First-principles data

| Formula | Symmetry | System | Theory | Remark | Result |
|---|---|---|---|---|---|
| Y5Ag | P4/mmm, no. 123 | (101) slab, 13.6 Å thick | PBEsol | - | E_surf 1.20 J/m² |
| ZrCo4P2 | P42/mnm, no. 136 | (001) slab, 3.5 Å thick | HSE06 | doubtful | electron affinity 4.03 eV |
| MgZn5S4Se2 | P3m1, no. 156 | Sb_{Se} defect (next to 3 Mg and 1 Zn), 1 out of 6 | PBEsol | - | energy of substitution 3.28 eV |
| Ti7TaC4 | R3m | Zr substituting for Ta, 1 in 4 | PBEsol | - | N(E) within ~0.4 eV of E_F 0.548 states/eV per atom |